MoCoAs (space group Pnma) / r2SCAN / electronic DOS at the Fermi energy 0.27 per eV per atom
Mn2Na3NpSe6 (space group C2/m) / r2SCAN / electronic DOS at the Fermi energy 0.21 per eV per atom
GePdRh (space group F-43m) / r2SCAN / electronic DOS at the Fermi energy 0.42 per eV per atom
Au2GaY (space group R-3m) / r2SCAN / electronic DOS at the Fermi energy 0.38 per eV per atom
Au6MnPd5 (space group Immm) / r2SCAN / electronic DOS at the Fermi energy 0.32 per eV per atom
Ga2Ir4Sr3 (space group C2/m) / r2SCAN / electronic DOS at the Fermi energy 0.40 per eV per atom
B4CrU (space group Pbam) / r2SCAN / electronic DOS at the Fermi energy 0.42 per eV per atom
HfPdAu (space group P4/nmm) / r2SCAN / electronic DOS at the Fermi energy 0.31 per eV per atom
LaP6Pt4 (space group C2/c) / r2SCAN / electronic DOS at the Fermi energy 0.32 per eV per atom
Eu4Ge4O11 (space group Cmm2) / r2SCAN / electronic DOS at the Fermi energy 0.97 per eV per atom
Ca2Pd2Sn (space group Immm) / r2SCAN / electronic DOS at the Fermi energy 0.46 per eV per atom
CaMg2Rh2 (space group P4/mbm) / r2SCAN / electronic DOS at the Fermi energy 0.30 per eV per atom
Co3Hf2Mg (space group P4/mmm) / r2SCAN / electronic DOS at the Fermi energy 0.50 per eV per atom
CuSrTe3V (space group P21/m) / r2SCAN+rVV10 / electronic DOS at the Fermi energy 0.47 per eV per atom
La4PS3 (space group Pm-3m) / r2SCAN+rVV10 / electronic DOS at the Fermi energy 0.45 per eV per atom
CuMg4Sc5 (space group P4/mmm) / r2SCAN / electronic DOS at the Fermi energy 0.81 per eV per atom